Q: What does r2SCAN+D3(BJ) give for Si substituting for N (6-fold site) in BaHfN2 in P4/nmm (1 in 16)?
A: The total spin moment m_s of the cell is 1 Bohr magnetons and the largest atomic spin magnetic moment is 0.331 Bohr magnetons.

Q: What does r²SCAN give for a substitutional Na impurity at the Ga site (Na_Ga) in GaP (25% Na-doped)?
A: The theoretical maximum gap around the Fermi energy is 1.027 eV and the theoretical E_LUMO − E_HOMO is 1.027 eV.
Experimentally, undoped GaP (zinc-blende, F-43m) has a band gap of 2.3 eV (indirect).

Q: What does MACE-MPA-0 (machine-learned potential) give for monoclinic Y3Sc2GaSe6 in Cm?
A: The aggregate shear-wave velocity V_S is 2.549 km/s and the Debye temperature from elastic wave velocities is 295.2 K.

Task: estimate the HSE06 result for the (11-20) surface of NaAcTe2 in R-3m (4.7 Å film).
Answer: avg. NN distance r_NN 3.083 Å, distance between the top and bottom atomic planes of the slab 2.638 Å and separation of the closest pair of atoms 3.065 Å